Formula & Symmetry & Case & Functional & Remark & Result \\
\hline
Si$_2$Cl$_6$* → SiCl$_2$SiCl$_3$* + Cl* on Si-terminated C54-TiSi$_2$(111) with preadsorbed C$_6$H$_6$ at 1.7 nm⁻² & - & A = 1.82 nm² & RPBE//rev-vdW-DF2 & - & transition-state energy referenced to the vapor-phase reactant 1.26 eV \\
OH-terminated α-cristobalite SiO$_2$(101) bearing 4.9 single Si–OH groups per square nanometer & - & Sb atom (in C8H23OSb2Si2; bonded to O and Sb, and to O of the surface) of the adsorbed product of the step O-Sb(OEt)2* + Sb(SiMe3)3 → O-Sb(OEt)(Sb(SiMe3)2)* + SiMe3(OEt) (earlier: Sb(OEt)3 binds at O-H and loses OEt as EtOH), θ = 0.61 nm⁻² & r²SCAN on r²SCAN+rVV10 geometries & the product may have lower forms; less sure, as electrons probably drifted into a level that the hole pulls down & atoms-in-molecules (AIM) charge on Sb with the core vacancy present and its charge counted 1.49 e; adsorbate's uptake of Bader electrons in response to core ionisation (overstates the charge transfer) 0.19 \\
AlN(10-10), with one NH2 on each top Al and one H on each top N & - & etch step *Al + *NH2 + HF(g) + NH3(g) → *Al-F + NH3(g) + NH3(g) (HF turning NH2 into NH3, with NH3 as the proton's relay), 0.93 nm² cell & rev-vdW-DF2//r²SCAN+rVV10 & not checked against measurements & energy change on co-adsorbing the two unreacted molecules (negative means bound) -1.11 eV; reaction energy ΔE$_r$ (free reactants → free products) -1.37 eV; energy change on forming the adsorbed products from the separated reactants -1.33 eV \\
deposition of solid Mo from gaseous Mo(CH$_2$CHCHCH$_2$)$_3$ and NH$_3$ by Mo(CH$_2$CHCHCH$_2$)$_3$ + 5 NH$_3$ → Mo + 5 HCN + 7 CH$_4$, with all other species gaseous & - & - & CCSD(T) with measured sublimation enthalpies & - & ΔH(298 K) of reaction 0.00 eV \\
otherwise hydrogen-covered silicon (111) face & - & band of the symmetric Si-H stretch of SiH2 bonded to two Si (one mode per cell) at the reacting site after the step Si2H6(g) → Si2H5* + H* (at two neighbouring top atoms (bare Si and bare Si)), simulation cell of 1.2 nm² & rev-vdW-DF2 & the product may have lower forms & ⟨d⟩ of the stretching bonds 1.502 Å \\
β-Ga$_2$O$_3$ & C2/m & Fe$_{Ga}$–Ge$_{Ga}$, charge 0, spin 2, on the Ga site with 4 O at a mean 1.84 Å and the Ga site with 6 O at a mean 2.00 Å, about C1 symmetry, nucleus: Ga with 4 O at 1.81 to 1.86 Å, 3.36 Å from the atom with the most spin & r²SCAN on HSE06 geometries & - & C$_Q$(⁶⁹Ga) 17.8 MHz; atomic spin population (Voronoi partitioning) 0.006 electrons \\
bixbyite In2O3 & Ia-3 & Rh on In's site, charge +1, spin 1/2, on the In site with 6 O at a mean 2.18 Å, about Ci symmetry, nucleus: O with 1 Rh at 2.00 Å and 3 In at 2.21 to 2.28 Å, 2.0 Å from the atom with the most spin, mean of 2 alike & PBEsol on HSE06 geometries & - & ¹⁷O isotropic hyperfine coupling constant -1.95 MHz; anisotropic part b of the ¹⁷O hyperfine interaction (A∥ = a$_{iso}$ + 2b) -7.16 MHz; e²qQ/h for ¹⁷O -3.92 MHz; atomic spin population (Voronoi partitioning) 0.044 electrons \\
hydroxylated (0001) surface of wurtzite ZnO with 5.6 bridging OH groups per nm² & - & Cl atom (bonded to B) of intact adsorbed BCl3, θ = 0.92 nm⁻² & HSE06 ΔSCF on r²SCAN+rVV10 geometries & its lab check passed, but had no case like this; the slab has an unscreened polarization field; the slab's own field lowers the top's lines by roughly 0.2 eV against the substrate's; at best metastable, as a reacted form is lower; a bond of the surface opens & Cl 2p3/2 core-level binding energy (CLBE, from the surface's pre-adsorption vacuum level, aligned to one measured peak) 202.07 eV \\
Al3 Ni2 & P-3m1 & vacancy-assisted lithium migration, on the Al sublattice, in a pair with one Al vacancy & PBEsol on r²SCAN geometries & the same calculation in r2SCAN missed its lab check; an upper bound & diffusion activation energy at constant vacancy concentration 0.63 eV \\
fluorinated (-111) face of monoclinic-phase HfO$_2$ carrying 18.3 fluorine atoms per square nanometer & - & surface Hf atom (bonded to 4 F and 4 O; 2.2 Å below the adsorbate-free surface's top heavy atom) beside intact adsorbed H2O, θ = 0.76 nm⁻² & r²SCAN+rVV10 & the surface is metastable, as it has a lower form; a bond of the surface opens & minimum Hf–F bond length 1.94 Å; largest bonded Hf–F distance 2.21 Å; minimum Hf–O bond length 2.09 Å; largest bonded Hf–O distance 2.38 Å \\
La interstitial in a-MgSiO$_3$ & - & charge 0 e, most stable site in each amorphous cell, cell-averaged & DFT-r2SCAN & a learned potential made the glass; charge or spin leaves the guest in some cells & Bader charge of La 2.09 e; N↑ − N↓ 1 μB \\
non-crystalline In-Zn oxide of metal composition In:Zn = 1:5 & - & Zn atom (neighbours O at 1.94, 2.01, 2.08 and 2.10 Å; nearest metal Zn at 2.89 Å; 5.36 Å from the defect) at an O vacancy holding one H (charge 0; as H on metal; the missing O was bonded to 3 In; nearest metals In at 2.1 Å, In at 2.2 Å, In at 2.8 Å, In at 3.5 Å and Zn at 3.6 Å) & DFT-r2SCAN & a learned potential made the glass; it may ionize in a larger cell; this form is never the stable one in HSE06 & s-orbital spin population in the atom's PAW sphere 0.003 electrons; on-site p spin magnetisation within the PAW radius 0.002 electrons; d spin density integrated over the atom's PAW sphere 0.002 electrons \\
atomic F adsorbed on Al-terminated Al3Ta(110) precovered with 8.6 C per nm² & - & 1.4 nm² cell & rev-vdW-DF2 & the surface itself rearranges; the layer rearranges into a lower form than its reference; an adsorbed state may be short-lived; the layer has a lower arrangement that the search missed; may include a further rebuilding of the surface & ΔWF on adsorption -0.11 eV; maximum harmonic vibrational wavenumber of the adsorbate 384 cm⁻¹ \\
wurtzite GaN & P6$_3$mc & S$_{N}$–V$_{N}$, charge +1, spin 1/2, about C1 symmetry, nucleus: Ga with 3 N at 1.93 to 1.95 Å, with the most spin & DFT-HSE06 & the isotropic part lacks core polarization & gallium-69 hyperfine parameter along the principal axis of weakest coupling 602 MHz; ⁶⁹Ga A-tensor eigenvalue of intermediate magnitude 604 MHz; largest-magnitude principal value of the ⁶⁹Ga hyperfine tensor 709 MHz \\
hafnium diffusion along the coincidence-site-lattice interface between copper (111) and titanium-terminated TiN(111) & - & 4:3 heterointerface supercell, azimuthal angle 30°, misfit strain of -2.4% and -2.4% accommodated in TiN & DFT-r2SCAN & this method missed its lab check; an idealized interface & E$_m$ of the Hf–vacancy complex on Cu sites, ∥ [-101] 0.77 eV; E$_m$ of the Hf–vacancy complex on Cu sites, ∥ [1-21] 0.77 eV \\
rupture of the Si–O linkage of SiF$_3$-OH by H$_3$PO$_4$ acting together with H$_3$O⁺ in water & - & with 3 extra water molecules treated explicitly, 1 mol L⁻¹ preassembled etchant, via an associative pathway & ωB97M-V/SMD//B3LYP-D4 & this method missed its lab check & electronic energy of the product complex relative to the isolated reactants -26.4 kJ mol⁻¹ \\
oxidation of the Ge–Si bond in Ge(OH)$_3$-SiH$_3$ (a cluster model of SiGe) by aqueous H$_2$O$_2$ in the presence of F⁻ & - & 3 extra explicit H2O, preassociated etchant at 1 mol/L, multistep oxidation & r²SCAN-D4/SMD//B3LYP-D4 & this method missed its lab check; B3LYP-D4 and ωB97M-V disagree, so the saddle may be misplaced; ωB97M-V's barriers for Ge and SiGe are far above those from measured etch rates & overall free-energy barrier ΔG‡ (25 °C, largest climb from the reactants or any earlier minimum) 51.8 kJ mol⁻¹; log10 of the per-bond transition state theory rate in s⁻¹ at 25 °C with 1 M preformed etchant complex 3.7 \\
t-phase ZrO$_2$ (space group P42/nmc) with 6.25 cation% Sr and 6.25 cation% W & - & zero stress, one Zr$_{28}$Sr$_2$W$_2$O$_{64}$ special quasirandom structure (SQS) & DFT (LDA) & not checked against measurements & ε$_∞$ (mean) 5.57 \\
perovskite (CaTiO$_3$)_8 containing 6 substitutional Pb at Ca positions & - & one quasi-random cell, stress-free, space group Pmm2, pseudocubic axes a ≤ b ≤ c, single domain at 0 K and fixed strain & r²SCAN+rVV10 with PBEsol's Born charges and ε∞ & this method missed its lab check; functionals give different forms of the perovskite cell; the cell is polar, so this may be a frozen ferroelectric's response; r2SCAN+rVV10 overestimates undoped CaTiO3's permittivity & a-axis relative permittivity between −1 and +1 MV/cm 57.8; induced polarization along the a axis at E = 1 MV/cm 5.03 μC/cm2; stored energy density at 1 MV/cm along a 2.50 J/cm³ \\
amorphous multicomponent oxide with In, Ga and Zn cations in a mole ratio of 1:1:2 & - & O atom (bonded to 3 In and 1 Zn; 3.52 Å from the defect) at an O vacancy holding two H (charge +2; as one H on metal and a hydroxyl; the missing O was bonded to 1 In, 1 Ga and 2 Zn; nearest metals Zn at 2.0 Å, Zn at 2.0 Å, In at 2.2 Å, Ga at 2.4 Å and Zn at 3.4 Å) & DFT-r2SCAN & not checked against measurements; a learned potential made the glass; without the cell's charged background, about 0.2 eV higher per unit of positive charge; with the core hole its sign may differ & initial-state ΔBE(O 1s) vs. the O mean in the defect-free film 0.59 eV; defect-induced initial-state shift in the O 1s binding energy of the same atom 0.26 eV \\
bare monoclinic ZrO2(001) & - & etch step *OH + *OH → *O + H2O(g) (H2O forming from OH and a neighbouring OH; once the site has reacted with 2 HBr), 1.07 nm² cell & HSE06-D3(BJ)//r²SCAN+rVV10 & not checked against measurements; a higher saddle may lie on the way; the initial surface may have a lower form; the saddle covers only a later part of the step; the surface is metastable, as it has a lower form & ΔE‡ relative to the initial state 0.16 eV; effective activation energy E$_a$,eff (largest uphill climb from any state to a later one, desorption included) 1.36 eV \\
self-trapped holes (a peroxide at charge +2) in amorphous In-Ga oxide (In:Ga = 1:5) & - & VBM-site average & HISS & a learned potential made the glass; not checked against measurements, and a related check on crystals missed & (2+/0) defect level below the bottom of the conduction band 2.60 eV; (2+/0) defect level above the top of the valence band 1.51 eV \\
SiO$_2$ on the (001) surface of Si$_{0.5}$Ge$_{0.5}$ constrained in plane to the silicon lattice & - & O atom (bonded to 2 Si at 1.60 to 1.63 Å with an angle of 143°; 2.6 Å from the defect's centre; 1.3 Å into the Si0.5Ge0.5 from the interface) at interstitial H (charge +1; 1.8 Å into the Si0.5Ge0.5 from the interface) in a stack & HSE06 ΔSCF & atoms' shifts narrowly missed their lab check; one small model of the interface; the alloy is an ordered stand-in; includes a wider rearrangement of the stack; includes this model's interface dipole & E$_B$ − ⟨E$_B$⟩ for O 1s (average taken inside the amorphous SiO$_2$ without the defect) -0.77 eV \\
reaction cyclo[CCHCHCHCH]* → CHCHCHCHC* on Al/Cu-terminated θ-CuAl2(101) & - & - & optB88-vdW//rev-vdW-DF2 & not checked against measurements & reaction energy relative to isolated adsorbed species, without coadsorbate interactions 0.58 eV \\
InSb (F-43m) with Mg replacing 1.56% of the In atoms (2.3×10²⁰ cm⁻³) & - & neutral dopants in a periodic supercell, lattice constants fixed at the undoped r2SCAN+rVV10 values, without SOC & LAK on r²SCAN geometries & not checked against measurements & Fermi level position below the valence band maximum of the undoped host at the same hole concentration with a jellium background 0.126 eV \\
HfZrO4 & Pc & Si on Hf's site next to a vacancy of O, on the O site with 2 Hf + 1 Zr neighbours at a mean 2.11 Å, net spin 0 μB at charge +2 and 1 μB at charge +1 & DFT-HSE06 & one charge is never the lowest (negative U); the host also self-traps holes; such barriers missed their lab check, and real ones can be far lower & classical barrier to hole trapping by the defect in charge state +1, from configuration-coordinate curves 2.41 eV; Marcus hole-capture barrier, q = +1 1.87 eV \\
non-crystalline In-Ga oxide of metal composition In:Ga = 3:1 & - & In atom (neighbours O at 2.01, 2.18, 2.19, 2.31 and 2.34 Å; H at 1.86 Å; nearest metal In at 3.12 Å; 1.86 Å from the defect) at an O vacancy holding one H (charge +1; as H on metal; the missing O was bonded to 3 In and 1 Ga; nearest metals In at 2.0 Å, In at 2.1 Å, Ga at 2.1 Å, In at 2.7 Å and Ga at 3.7 Å) & DFT-r2SCAN & not checked against measurements; a learned potential made the glass; without the cell's charged background, about 0.2 eV higher per unit of positive charge; with the core hole its sign may differ & initial-state ΔBE(In 1s) vs. the In mean in the defect-free film 0.10 eV; defect-induced initial-state shift in the In 1s binding energy of the same atom 0.31 eV \\
O vacancy with 2 added F atoms near the amorphous La$_2$O$_3$/amorphous HfO$_2$ interface & - & d$_{int}$ = 0.5 Å (in a-HfO$_2$, from interface #1) & DFT-HSE06 & one site in one model; its depth differs with its charge; this method missed its lab check & isotropic hyperfine coupling constant A$_{iso}$ of the 17O nucleus with the most spin density, charge state +3 -42.1 MHz \\
alpha-MoO$_3$ & - & Se$_{O}$ center, 4c Wyckoff site, 1 Mo neighbors, mean distance 1.67 Å & r²SCAN+rVV10 & - & shortest Se–Mo separation, defect charge 0 2.17 Å; off-center displacement of Se (charge state 0) 0.24 Å \\
a single Pb adatom on monolayer 1T-SnS2 & - & - & transition-state theory on PBEsol with r²SCAN+rVV10's prefactor & the same calculation in r2SCAN+rVV10 missed its lab check on barriers & hopping rate per path in the easiest direction at 25 °C 1.1e+07 s⁻¹; hopping rate per path in the easiest direction at 100 °C 1.3e+08 s⁻¹; hopping rate per path in the easiest direction at 250 °C 2.3e+09 s⁻¹; hopping rate per path in the easiest direction at 400 °C 1.1e+10 s⁻¹ \\
gaseous MnO2 & - & name: manganese dioxide & binary-encounter-Bethe (BEB) theory on Hartree-Fock orbitals with an ωB97M-V threshold & not checked against measurements; its ionization threshold is unsure & electron-impact total ionization cross section (TICS) at 12 eV 0.179 Å²; electron-impact total ionization cross section (TICS) at 15 eV 0.590 Å²; electron-impact total ionization cross section (TICS) at 20 eV 1.51 Å²; electron-impact total ionization cross section (TICS) at 30 eV 3.13 Å² \\
non-crystalline Ga-Zn oxide of metal composition Ga:Zn = 1:5 & - & Zn atom (bonded to 4 O; 3.62 Å from the defect) at an O vacancy holding one H (charge -1; as H on metal; the missing O was bonded to 2 Ga and 1 Zn; nearest metals Ga at 1.4 Å, Ga at 1.6 Å, Zn at 1.7 Å, Zn at 3.2 Å and Zn at 3.3 Å) & DFT-r2SCAN & not checked against measurements; a learned potential made the glass; it may ionize in a larger cell; metals trap two of the electrons, and in HSE06 such forms are almost never as stable as charge +1; without the cell's charged background, about 0.2 eV higher per unit of positive charge; with the core hole its sign may differ & initial-state ΔBE(Zn 1s) vs. the Zn mean in the defect-free film -0.03 eV; defect-induced initial-state shift in the Zn 1s binding energy of the same atom -0.09 eV \\